Calculated properties

- LiAgSnTe2 [P4/nmm]: HSEsol calculated least direct gap 0.53 eV, density 6.36 g/cm³, energy above competing phases 19 meV/atom
- AgTaCl7 [P-1]: r2SCAN meta-GGA calculated least direct gap 2.43 eV
- double perovskite Cs2AgInF6 [Fm-3m]: PBE0 calculated least direct gap 5.05 eV, density 5.23 g/cm³, energy above competing phases -29 meV/atom
- Sb2S3 [Cm]: HSE06+D3 calculated least direct gap 0.75 eV, density 4.43 g/cm³, energy above competing phases 103 meV/atom; vs measured: Sb2S3 (Pnma): smallest direct gap 1.72 eV (single crystal, optical absorption); Sb2S3 (black, Pnma): density 4.6 g/cm³ (298 K)
- AgF3 [R-3c]: HSE06 hybrid DFT calculated least direct gap 2.39 eV
- LiAl3P2S2 [F-43m]: HSE06 hybrid DFT calculated least direct gap 2.39 eV
- Cs2AuBrCl6 [C2/m]: r2SCAN+rVV10 calculated least direct gap 1.72 eV
- Ir3AsS4 [C2], nonmagnetic calculation: r2SCAN meta-GGA calculated least direct gap 1.03 eV
- RaSnSe2 [Cm]: HSE06 hybrid DFT calculated least direct gap 1.15 eV
- NaTlTeSe2 [Cmc2_1]: HSE06 hybrid DFT calculated least direct gap 1.07 eV
- KFePdF6 [P4/nmm]: r2SCAN+U calculated least direct gap 2.31 eV
- LuHgAsTe [P3m1]: HSE06 hybrid DFT calculated least direct gap 0.82 eV
- double perovskite LiLa2SbO6: HSE06 hybrid DFT calculated least direct gap 6.35 eV, density 6.47 g/cm³, energy above competing phases -4 meV/atom
- ordered BeI1.5Br0.5 [P222_1]: HSE06 hybrid DFT calculated least direct gap 4.86 eV
- La2SnO2S3 [Pnma]: HSE06 hybrid DFT calculated least direct gap 2.84 eV, calculated band gap with spin-orbit coupling 2.79 eV
- K4PtTeSe4 [Pmmm]: HSE06 hybrid DFT calculated least direct gap 1.63 eV
- DyCuOSe [P4/nmm]: r2SCANh (remark: 4f levels left out) calculated least direct gap 2.40 eV
- SrCm2O4 [Cmcm]: HSE06 hybrid DFT calculated least direct gap 3.69 eV
- Pb2AlO2(AsO4) [Pmn21]: HSE06 hybrid DFT calculated least direct gap 4.44 eV
- KCoSnO4 [P2/m]: r2SCAN+U calculated least direct gap 3.08 eV
- LiZrSe2Cl [P-3m1]: HSE06 hybrid DFT calculated least direct gap 1.90 eV
- ZnBe2CrN4 [Pc]: HSE06 hybrid DFT calculated least direct gap 2.14 eV
- Na2TiO3 [Cmc2_1]: HSE06 hybrid DFT calculated least direct gap 5.92 eV
- Na6Si2O7 [P1]: HSE06 hybrid DFT calculated least direct gap 4.76 eV